DFT results

BLYP predicts that tetragonal AlAu4Mg3 (I4/mmm) has an electronic density of states near the Fermi level (within about 0.2 eV) of 0.241 states/eV per atom.
r2SCAN predicts that cubic Cd3Ni (Pm-3m) has an electronic density of states near the Fermi level (within about 0.2 eV) of 0.411 states/eV per atom, a mean magnitude of the group velocity on the Fermi surface of 8.742 10⁵ m/s, a polycrystalline shear modulus in the Voigt-Reuss-Hill approximation of 28.88 GPa, a VRH-averaged elastic modulus E of 78.53 GPa, an elastic stiffness c11 of 113.3 GPa and an elastic stiffness c12 of 82.99 GPa.
r2SCAN+rVV10 predicts that orthorhombic AlNb4 (Fmmm) (+1.5% uniaxial strain along [001]) has an electronic density of states near the Fermi level (within about 0.2 eV) of 0.911 states/eV per atom.
SevenNet-0 (machine-learned potential) gives MgMn5Te6 (P3m1) a polycrystalline shear modulus in the Voigt-Reuss-Hill approximation of 5.16 GPa, a VRH-averaged elastic modulus E of 14.73 GPa, an elastic stiffness c11 of 41.29 GPa, an elastic stiffness c12 of 31.21 GPa, an elastic stiffness c13 of 27.12 GPa and an elastic stiffness c33 of 51.24 GPa.